{"formula": "As₂Cl₂SSe", "sg": "Pm", "xc": "vdW-DF3-opt2", "remark": "doubtful: the cell and its end members may not have kept one structure", "mixing energy relative to AsSCl and AsSeCl in the P21/m structure [meV per atom]": 1.730}